Computed values

We ran HSE06 on r²SCAN geometries on a Ga atom (bonded to 4 O; 3.49 Å from the defect) at an O vacancy (charge +2; the missing O was bonded to 1 Ga and 3 Zn; nearest metals Zn at 2.3 Å, Zn at 2.5 Å, Zn at 2.6 Å, Ga at 2.8 Å and Zn at 3.2 Å) in amorphous In-Ga-Zn-O (In:Ga:Zn = 1:3:6) (remark: such values missed their lab check; a learned potential made the glass; includes a lasting rearrangement of the glass) and found that its ⁷¹Ga quadrupolar coupling constant C_Q is 20.4 MHz.
We ran HSE06 on r²SCAN geometries on a Ga atom (bonded to 4 O; 3.55 Å from the defect) at an O vacancy holding one H (charge +1; as H on metal; the missing O was bonded to 1 In and 2 Ga; nearest metals Ga at 1.9 Å, Ga at 1.9 Å, In at 2.4 Å, In at 3.4 Å and Ga at 3.5 Å) in a-In-Ga-O (cation ratio In:Ga = 1:1) (remark: such values missed their lab check; a learned potential made the glass) and found that its ⁷¹Ga quadrupolar coupling constant C_Q is -26.5 MHz.
When a Ga atom (bonded to 5 O; to 4 O without the defect; 3.62 Å from the defect) at an O vacancy (charge +2; the missing O was bonded to 3 Ga; nearest metals Ga at 2.2 Å, Ga at 2.3 Å, Ga at 2.3 Å, Ga at 3.4 Å and In at 3.4 Å) in a-In-Ga-O (cation ratio In:Ga = 1:5) is calculated with LAK on r²SCAN geometries (remark: such values missed their lab check; a learned potential made the glass), the ⁷¹Ga quadrupolar coupling constant C_Q is -24.2 MHz.
We ran LAK on r²SCAN geometries on a Ga atom (bonded to 4 O; 3.33 Å from the defect) at an O vacancy (charge +2; the missing O was bonded to 2 In, 1 Ga and 1 Zn; nearest metals Ga at 2.1 Å, In at 2.3 Å, Zn at 2.6 Å, In at 3.1 Å and Zn at 3.3 Å) in amorphous In-Ga-Zn-O (In:Ga:Zn = 1:2:1) (remark: such values missed their lab check; a learned potential made the glass) and found that its ⁷¹Ga quadrupolar coupling constant C_Q is 14.2 MHz.
When a Ga atom (bonded to 5 O at 1.89 to 1.99 Å) in amorphous In-Ga-Zn-O (In:Ga:Zn = 2:3:1) (no defects, quench #3) is calculated with LAK on r²SCAN geometries (remark: such values missed their lab check; a learned potential made the glass), the ⁷¹Ga quadrupolar coupling constant C_Q is 23.0 MHz.
We ran HSE06 on r²SCAN geometries on a Ga atom (bonded to 4 O; 2.63 Å from the defect) at interstitial H (charge -1; as H on metal; nearest metals Ga at 1.7 Å, Zn at 1.7 Å, Ga at 2.6 Å, Zn at 2.9 Å and Zn at 3.3 Å) in a-Ga-Zn-O (cation ratio Ga:Zn = 1:2) (remark: such values missed their lab check; a learned potential made the glass; usually not the lowest form at this charge) and found that its ⁷¹Ga quadrupolar coupling constant C_Q is 11.0 MHz.
When a Ga atom (bonded to 5 O at 1.83 to 2.13 Å) in amorphous In-Ga-Zn-O (In:Ga:Zn = 2:1:3) (no defects, quench #6) is calculated with r²SCAN with semicore states (remark: such values missed their lab check; a learned potential made the glass), the ⁷¹Ga quadrupolar coupling constant C_Q is -23.9 MHz.
When a Ga atom (bonded to 4 O at 1.84 to 1.88 Å) (the higher in coupling of 2 such) in amorphous In-Ga-Zn oxide (In:Ga:Zn = 1:1:4) (defect-free, quenched sample 6) is calculated with LAK on r²SCAN geometries (remark: such values missed their lab check; a learned potential made the glass), the ⁷¹Ga quadrupolar coupling constant C_Q is 15.1 MHz.
When a Ga atom (bonded to 4 O at 1.81 to 1.89 Å) in amorphous Ga2O3 (defect-free, quenched sample 7) is calculated with r²SCAN with semicore states (remark: such values missed their lab check; a learned potential made the glass), the ⁷¹Ga quadrupolar coupling constant C_Q is 22.1 MHz.
We ran HSE06 on r²SCAN geometries on a Ga atom (bonded to 4 O; 3.23 Å from the defect) at interstitial H (charge -1; as a hydroxyl; nearest metals Ga at 2.4 Å, Ga at 2.5 Å, Ga at 2.8 Å, In at 2.9 Å and In at 3.2 Å) in a-In-Ga-O (cation ratio In:Ga = 1:2) (remark: such values missed their lab check; a learned potential made the glass; metals trap two of the electrons, and in HSE06 such forms are almost never as stable as charge +1; includes a lasting rearrangement of the glass) and found that its ⁷¹Ga quadrupolar coupling constant C_Q is -14.4 MHz.
When a Ga atom (bonded to 4 O; 2.37 Å from the defect) at an O vacancy holding one H (charge -1; as H on metal; the missing O was bonded to 1 Ga and 3 Zn; nearest metals Ga at 1.6 Å, Zn at 1.7 Å, Zn at 2.1 Å, Zn at 2.2 Å and Zn at 3.0 Å) in amorphous Ga-Zn oxide (Ga:Zn = 1:5) is calculated with r2SCAN meta-GGA (remark: such values missed their lab check; a learned potential made the glass; it may ionize in a larger cell; metals trap two of the electrons, and in HSE06 such forms are almost never as stable as charge +1), the ⁷¹Ga quadrupolar coupling constant C_Q is 16.7 MHz and the quadrupole asymmetry parameter η is 0.21.
We ran LAK on r²SCAN geometries on a Ga atom (bonded to 5 O; 3.99 Å from the defect) at an O vacancy (charge 0; the missing O was bonded to 4 In; nearest metals In at 1.6 Å, In at 2.2 Å, In at 2.2 Å, In at 2.6 Å and In at 3.6 Å) in amorphous In-Ga oxide (In:Ga = 2:1) (remark: such values missed their lab check; a learned potential made the glass) and found that its ⁷¹Ga quadrupolar coupling constant C_Q is -28.3 MHz.
When a Ga atom (bonded to 5 O at 1.85 to 2.08 Å) in amorphous In-Ga-Zn oxide (In:Ga:Zn = 3:2:1) (defect-free, quenched sample 4) is calculated with LAK on r²SCAN geometries (remark: such values missed their lab check; a learned potential made the glass), the ⁷¹Ga quadrupolar coupling constant C_Q is -27.4 MHz.
We ran LAK on r²SCAN geometries on a Ga atom (bonded to 5 O at 1.85 to 2.02 Å) in amorphous Ga-Zn oxide (Ga:Zn = 2:1) (defect-free, quenched sample 4) (remark: such values missed their lab check; a learned potential made the glass) and found that its ⁷¹Ga quadrupolar coupling constant C_Q is 8.1 MHz.
We ran HSE06 on r²SCAN geometries on a Ga atom (bonded to 4 O; 3.24 Å from the defect) at interstitial H (charge -1; as a hydroxyl; nearest metals Ga at 2.3 Å, Ga at 2.6 Å, Ga at 2.7 Å, Zn at 3.0 Å and Ga at 3.2 Å) in a-Ga-Zn-O (cation ratio Ga:Zn = 5:1) (remark: such values missed their lab check; a learned potential made the glass; metals trap two of the electrons; includes a lasting rearrangement of the glass) and found that its ⁷¹Ga quadrupolar coupling constant C_Q is 21.0 MHz.
We ran r2SCAN meta-GGA on a Ga atom (bonded to 4 O; 3.44 Å from the defect) at an O vacancy with one H 2.2 Å away (charge -1; as H on metal; the missing O was bonded to 1 Ga and 3 Zn; the metals nearest to the vacant site are Zn at 1.5 Å, Zn at 1.9 Å, Zn at 2.1 Å, Ga at 2.3 Å and Ga at 3.4 Å) in a-Ga-Zn-O (cation ratio Ga:Zn = 1:1) (remark: such values missed their lab check; a learned potential made the glass; the structure isn't a minimum in HSE06; metals trap two of the electrons) and found that its ⁷¹Ga quadrupolar coupling constant C_Q is 16.9 MHz and its quadrupole asymmetry parameter η is 0.44.